Calculated properties

Within r2SCAN+rVV10, SiC3 [No. 58] is found to have a minimum plasma frequency over polarization directions of 1.51 eV, an intermediate-to-maximum principal plasma frequency ratio of 0.51, a planar-surface α_s of 59 %, a visible light transmission (VLT) at 10 nm film thickness of 88 %, a plasmonic quality factor −ε_1/ε_2 at 1064 nm of 1.95 and a 1064 nm reflectivity of 60 %.
Within r²SCAN, Li63Al8N8 [No. 156] (wavelength: 800, thickness: 10) is found to have a minimum plasma frequency over polarization directions of 0.00 eV, an intermediate-to-maximum principal plasma frequency ratio of 1, a 800 nm reflectivity of 97 %, a plasmonic quality factor −ε_1/ε_2 at 800 nm of 15.48, a lightness in CIE L*a*b* colour space of 99 and a CIE a* of -2.
Al20Si4P15 [Pmma] (wavelength: 555, thickness: 200) was studied in r²SCAN, where its minimum plasma frequency over polarization directions equals 0.01 eV, its intermediate-to-maximum principal plasma frequency ratio equals 0.92, its 555 nm reflectivity equals 26 %, its plasmonic quality factor −ε_1/ε_2 at 555 nm equals 0.00, its lightness in CIE L*a*b* colour space equals 58 and its CIE a* equals -3.
Within r²SCAN, MgCuSn [No. 216] is found to have a minimum plasma frequency over polarization directions of 7.11 eV, an intermediate-to-maximum principal plasma frequency ratio of 1, a planar-surface α_s of 32 %, a visible light transmission (VLT) at 10 nm film thickness of 69 %, a plasmonic quality factor −ε_1/ε_2 at 633 nm of 1.15 and a 633 nm reflectivity of 52 %.
Within r²SCAN, LiPd2Al4 [No. 227] is found to have a minimum plasma frequency over polarization directions of 7.36 eV, an intermediate-to-maximum principal plasma frequency ratio of 1, a planar-surface α_s of 24 %, a visible light transmission (VLT) at 10 nm film thickness of 72 %, a plasmonic quality factor −ε_1/ε_2 at 800 nm of 5.87 and a 800 nm reflectivity of 93 %.
Within r²SCAN, K12WO6 [No. 148] is found to have a minimum plasma frequency over polarization directions of 1.81 eV, an intermediate-to-maximum principal plasma frequency ratio of 1, a planar-surface α_s of 56 %, a visible light transmission (VLT) at 10 nm film thickness of 92 %, a plasmonic quality factor −ε_1/ε_2 at 633 nm of 0.91 and a 633 nm reflectivity of 43 %.
Within r²SCAN, Cs3KGe [No. 217] (wavelength: 555, thickness: 200) is found to have a minimum plasma frequency over polarization directions of 1.54 eV, an intermediate-to-maximum principal plasma frequency ratio of 1, a transparency bandwidth above the lowest plasmon energy of 0.00 eV, a 555 nm reflectivity of 18 %, a plasmonic quality factor −ε_1/ε_2 at 555 nm of 0.00 and a lightness in CIE L*a*b* colour space of 48.
Within r²SCAN, Hg2TeF5 [Cm] is found to have a minimum plasma frequency over polarization directions of 0.24 eV, an intermediate-to-maximum principal plasma frequency ratio of 0.05, a planar-surface α_s of 64 %, a visible light transmission (VLT) at 10 nm film thickness of 98 %, a plasmonic quality factor −ε_1/ε_2 at 633 nm of 0.00 and a 633 nm reflectivity of 38 %.
KBaBi2O6 [No. 225] was studied in r2SCAN+rVV10, where its minimum plasma frequency over polarization directions equals 4.01 eV, its intermediate-to-maximum principal plasma frequency ratio equals 1, its planar-surface α_s equals 54 %, its visible light transmission (VLT) at 200 nm film thickness equals 17 %, its plasmonic quality factor −ε_1/ε_2 at 555 nm equals 0.00 and its 555 nm reflectivity equals 8 %.
Within r2SCAN+rVV10, Ta4N5 [No. 87] is found to have a minimum plasma frequency over polarization directions of 2.99 eV, an intermediate-to-maximum principal plasma frequency ratio of 0.36, a planar-surface α_s of 36 %, a visible light transmission (VLT) at 10 nm film thickness of 20 %, a plasmonic quality factor −ε_1/ε_2 at 633 nm of 0.06 and a 633 nm reflectivity of 68 %.
Within r²SCAN, Y4BiO4Te [No. 123] is found to have a minimum plasma frequency over polarization directions of 0.01 eV, an intermediate-to-maximum principal plasma frequency ratio of 1, a planar-surface α_s of 63 %, a visible light transmission (VLT) at 10 nm film thickness of 92 %, a plasmonic quality factor −ε_1/ε_2 at 633 nm of 0.00 and a 633 nm reflectivity of 10 %.
CsCu3Se3 [No. 223] was studied in r²SCAN, where its minimum plasma frequency over polarization directions equals 2.71 eV, its intermediate-to-maximum principal plasma frequency ratio equals 1, its planar-surface α_s equals 61 %, its visible light transmission (VLT) at 200 nm film thickness equals 16 %, its plasmonic quality factor −ε_1/ε_2 at 555 nm equals 0.00 and its 555 nm reflectivity equals 6 %.
Ba6SrBi3F8 [P4mm] was studied in r2SCAN+rVV10, where its minimum plasma frequency over polarization directions equals 0.01 eV, its intermediate-to-maximum principal plasma frequency ratio equals 1, its planar-surface α_s equals 53 %, its visible light transmission (VLT) at 10 nm film thickness equals 97 %, its plasmonic quality factor −ε_1/ε_2 at 633 nm equals 0.00 and its 633 nm reflectivity equals 54 %.
Zr9S [No. 70] (wavelength: 633, thickness: 10) was studied in r²SCAN, where its minimum plasma frequency over polarization directions equals 1.47 eV, its intermediate-to-maximum principal plasma frequency ratio equals 0.95, its 633 nm reflectivity equals 59 %, its plasmonic quality factor −ε_1/ε_2 at 633 nm equals 0.14, its lightness in CIE L*a*b* colour space equals 80 and its CIE a* equals 1.
ZnScSe [P4/nmm] was studied in r²SCAN, where its minimum plasma frequency over polarization directions equals 4.28 eV, its intermediate-to-maximum principal plasma frequency ratio equals 1, its planar-surface α_s equals 44 %, its visible light transmission (VLT) at 10 nm film thickness equals 55 %, its plasmonic quality factor −ε_1/ε_2 at 633 nm equals 0.16 and its 633 nm reflectivity equals 39 %.
Within r²SCAN, BaCa8Pd [No. 162] is found to have a minimum plasma frequency over polarization directions of 2.39 eV, an intermediate-to-maximum principal plasma frequency ratio of 0.93, a planar-surface α_s of 30 %, a visible light transmission (VLT) at 10 nm film thickness of 60 %, a plasmonic quality factor −ε_1/ε_2 at 633 nm of 1.63 and a 633 nm reflectivity of 74 %.
MgTi3N4 [No. 221] was studied in r²SCAN, where its minimum plasma frequency over polarization directions equals 5.59 eV, its intermediate-to-maximum principal plasma frequency ratio equals 1, its planar-surface α_s equals 49 %, its visible light transmission (VLT) at 10 nm film thickness equals 69 %, its plasmonic quality factor −ε_1/ε_2 at 633 nm equals 0.00 and its 633 nm reflectivity equals 10 %.
MnFeAl4N6 [No. 160] (wavelength: 555, thickness: 200) was studied in PBEsol, where its minimum plasma frequency over polarization directions equals 0.06 eV, its intermediate-to-maximum principal plasma frequency ratio equals 1, its 555 nm reflectivity equals 43 %, its plasmonic quality factor −ε_1/ε_2 at 555 nm equals 0.01, its lightness in CIE L*a*b* colour space equals 71 and its CIE a* equals -1.
Cu15Zn8GeS24 [No. 156] (wavelength: 555, thickness: 200) was studied in r²SCAN, where its minimum plasma frequency over polarization directions equals 0.79 eV, its intermediate-to-maximum principal plasma frequency ratio equals 1, its transparency bandwidth above the lowest plasmon energy equals 0.55 eV, its 555 nm reflectivity equals 5 %, its plasmonic quality factor −ε_1/ε_2 at 555 nm equals 0.00 and its lightness in CIE L*a*b* colour space equals 32.
Within PBEsol, In8GeO8 [No. 225] (wavelength: 633, thickness: 10) is found to have a minimum plasma frequency over polarization directions of 2.56 eV, an intermediate-to-maximum principal plasma frequency ratio of 1, a 633 nm reflectivity of 29 %, a plasmonic quality factor −ε_1/ε_2 at 633 nm of 0.00, a lightness in CIE L*a*b* colour space of 55 and a CIE a* of 24.
Within r²SCAN, BaSr2BiF4 [No. 123] is found to have a minimum plasma frequency over polarization directions of 0.04 eV, an intermediate-to-maximum principal plasma frequency ratio of 1, a planar-surface α_s of 51 %, a visible light transmission (VLT) at 10 nm film thickness of 98 %, a plasmonic quality factor −ε_1/ε_2 at 633 nm of 0.00 and a 633 nm reflectivity of 60 %.
Si13C12N [No. 146] was studied in r²SCAN, where its minimum plasma frequency over polarization directions equals 2.74 eV, its intermediate-to-maximum principal plasma frequency ratio equals 0.81, its planar-surface α_s equals 69 %, its visible light transmission (VLT) at 10 nm film thickness equals 95 %, its plasmonic quality factor −ε_1/ε_2 at 633 nm equals 0.00 and its 633 nm reflectivity equals 10 %.
NaCaNb2O6 [No. 31] was studied in r²SCAN, where its minimum plasma frequency over polarization directions equals 3.46 eV, its intermediate-to-maximum principal plasma frequency ratio equals 0.99, its planar-surface α_s equals 59 %, its visible light transmission (VLT) at 10 nm film thickness equals 96 %, its plasmonic quality factor −ε_1/ε_2 at 633 nm equals 0.00 and its 633 nm reflectivity equals 1 %.
Within r²SCAN, hafnium nitride [No. 194] is found to have a minimum plasma frequency over polarization directions of 3.81 eV, an intermediate-to-maximum principal plasma frequency ratio of 0.79, a planar-surface α_s of 25 %, a visible light transmission (VLT) at 10 nm film thickness of 40 %, a plasmonic quality factor −ε_1/ε_2 at 633 nm of 1.41 and a 633 nm reflectivity of 78 %.